Simulation summary

Crystal; System; Theory; Remark; log10(k/s⁻¹) from the adsorbed state at 400 °C
OH-terminated amorphous SiO2 (4.1 OH nm⁻²); "reaction O-[C8H11O2Si]* + MoO2Cl2 → O-MoOCl2(O[C8H11O2Si])* at a full inhibitor layer of trimethoxy(phenyl)silane (bound by SiPh(OMe)3 + H* → SiC8H11O2* + CH4O; 2.1 per nm²), less one molecule per cell,, 1.45 nm² periodic slab, gas held at 10 Pa"; transition-state theory on HSE06-D3(BJ)//r²SCAN+rVV10; "not checked against measurements; one patch of a glass that a learned potential made; the reference layer relaxed to a lower form; the slab has a lower form; with estimated vibrations"; -1.9